Simulation summary

Formula; Space group; Functional; Result
BaSrSn2; Cmcm; DFT (r2SCAN); "elastic modulus c11 68.0 GPa; elastic modulus c12 19.1 GPa; elastic modulus c13 22.0 GPa; elastic modulus c22 47.2 GPa; elastic modulus c23 14.1 GPa; elastic modulus c33 75.5 GPa"
Ca2LaIn9; P4/mmm; DFT (r2SCAN); density of states at the Fermi energy 0.46 per eV per atom
BaMnSnSe4; Fdd2; r²SCAN+rVV10; "largest sphere-integrated spin magnetisation 4.27 μB; average spin splitting in the highest 1 eV of occupied states 0.008 eV; avg. spin splitting (CBM to CBM + 1 eV) 0.010 eV; energy by which the best altermagnetic configuration is favored over the best non-altermagnetic one 0.1 meV per magnetic atom"
Co3O2F4; P2_1/c; r²SCAN+U; "elastic modulus c11 165 GPa; elastic modulus c12 122 GPa; elastic modulus c13 107 GPa; elastic modulus c22 176 GPa; elastic modulus c23 118 GPa; elastic modulus c33 241 GPa"
Rh4PdZn5; P4/mmm; DFT (r2SCAN); "imaginary dielectric function ε2 (interband only) at 0.5 eV 48; imaginary dielectric function ε2 (interband only) at 0.75 eV 25; imaginary dielectric function ε2 (interband only) at 1 eV 15; imaginary dielectric function ε2 (interband only) at 1.25 eV 13; imaginary dielectric function ε2 (interband only) at 1.5 eV 13; imaginary dielectric function ε2 (interband only) at 2 eV 14"
NiGaS2; I212121; DFT (r2SCAN); "magnetization 0.16 T; P(EF) -100 %"
RbRu(NH3)6(ClO4)2Cl2; R-3; r²SCAN+rVV10 shifted to the HSE06 gap; "refractive index at 589 nm (E ⊥ c) 1.63; refractive index along the c axis at 589 nm 1.62"
Ca2Mn2O7; P-1; hybrid DFT (HSE06); calculated electronic band gap 3.09 eV